Simulation summary

monoclinic Al2BiNi4Sb (Pm), -0.5% uniaxial strain along [001] by LDA → density of states within about 0.2 eV of the Fermi level 0.393 states/eV per atom, energy relative to the unstrained cell 0.112 meV/atom, uniaxial stress, positive in tension -0.495 GPa
Ge3Sn3N8 (R-3m), -1% biaxial strain in the (11-20) plane by PBEsol → calculated band gap 0.55 eV
monoclinic Ge4Si7Sn (Cm) by PBE (remark: without LO-TO splitting) → top optical phonon 469 cm⁻¹
tetragonal AlNbO4 (aluminium niobate) (P-4m2) by PET-MAD-S 1.6 (machine-learned potential) → volume 9.9 Å³ per atom
BaSrCuO3 (Imm2), -2.25% biaxial strain in the (001) plane by LDA → density of states within about 0.2 eV of the Fermi level 0.121 states/eV per atom
monoclinic AsSbSe2Te (P2/m) by PET-MAD-S 1.6+D3(BJ) (machine-learned potential) → bulk modulus 37 GPa
GaS (gallium monosulfide), 2D sheet, -3% biaxial strain in its plane by rev-vdW-DF2 → electron affinity 3.66 eV
Al2PAs (P3m1) by r2SCAN → volume 21.7 Å³ per atom